First-principles data

oxygen vacancy with incorporated fluorine near the interface between amorphous Al<sub>2</sub>O<sub>3</sub> and the amorphous InGaZnO<sub>4</sub> beneath it, a-InGaZnO<sub>4</sub> side of interface 1, d = 6.4 Å | hybrid DFT (HSE06) (remark: one site in one model; shallow levels aren't counted) | stable charge state across the a-InGaZnO<sub>4</sub> band gap 1 e
V_O defect in the interface region of a-HfO<sub>2</sub> on a-InGaZnO<sub>4</sub>, 6.4 Å deep in the a-InGaZnO<sub>4</sub> layer measured from interface 1, bonded to 1 Ga, 2 In and 1 Zn | DFT (r2SCAN) (remark: one site in one model; shallow levels aren't counted; the defect moves or rebonds away from this site; a lower structure may be missing) | stable charge state across the a-InGaZnO<sub>4</sub> band gap 2 e
oxygen vacancy with incorporated hydrogen near the interface between amorphous SiO<sub>2</sub> and the amorphous InGaZnO<sub>4</sub> beneath it, a-InGaZnO<sub>4</sub> side of interface 2, d = 0.7 Å | DFT (r2SCAN) (remark: one site in one model; shallow levels aren't counted; the passivant doesn't stay bonded at the defect; includes a wider rearrangement of the stack; its depth differs with its charge) | stable charge state across the a-InGaZnO<sub>4</sub> band gap 3 e